First-principles data

formula & symmetry & method & computed monolayer band gap [eV] \\
\hline
monoclinic Pd(NO$_{3}$)$_{2}$ & #14 & hybrid DFT (HSE06) & 3.66 \\